Calculated properties

r²SCAN predicts that an In atom (bonded to 6 O; 2.69 Å from the defect) at interstitial H (charge +1; as a hydroxyl; nearest metals Ga at 2.3 Å, Ga at 2.6 Å, In at 2.7 Å, Zn at 3.2 Å and In at 3.2 Å) in a-InGaZnO (In:Ga:Zn = 4:1:1) (remark: such values missed their lab check, which had only other elements; a learned potential made the glass) has a QCC C_Q for In-115 of 123 MHz and an asymmetry parameter η of the electric field gradient tensor of 0.36.